titanium rhodium antimonide Ti₅RhSb₂ in I4/mcm, #140 | r²SCAN | electrons per atom (filled shells, Sb 5p) 3.8 | band centre from the Fermi level (filled shells, Sb 5p) -3.87 eV
magnesium scandium sulfide MgSc₈S₄ in I4/m, #87 | r²SCAN | electrons per atom (filled shells, Sc 3d) 2.0 | band centre from the Fermi level (filled shells, Sc 3d) -1.78 eV | electrons per atom (filled shells, S 3p) 4.7 | band centre from the Fermi level (filled shells, S 3p) -5.34 eV
barium bismuth vanadium oxide Ba₂BiV₃O₁₁ in P2₁/c, #14 | r²SCAN | electrons per atom (filled shells, Ba 5p) 5.9 | band centre from the valence band top (filled shells, Ba 5p) -10.27 eV | electrons per atom (filled shells, Bi 6s) 1.7 | band centre from the valence band top (filled shells, Bi 6s) -7.55 eV | electrons per atom (filled shells, Bi 6p) 1.2 | band centre from the valence band top (filled shells, Bi 6p) -3.74 eV
intermetallic Fe₂VAl in P4/mmm, #123 | r²SCAN | electrons per atom (filled shells, Fe 3d) 7.0 | band centre from the Fermi level (filled shells, Fe 3d) -2.33 eV | electrons per atom (filled shells, V 3d) 3.9 | band centre from the Fermi level (filled shells, V 3d) -3.05 eV | electrons per atom (filled shells, Al 3p) 2.4 | band centre from the Fermi level (filled shells, Al 3p) -4.30 eV